DFT results

According to r2SCAN meta-GGA, tetragonal W<sub>2</sub>MnRh<sub>9</sub> (space group P4/mmm) has an average Bader charge of W of 1.15 e, an average Bader charge of Mn of 0.89 e and an average Bader charge of Rh of -0.35 e.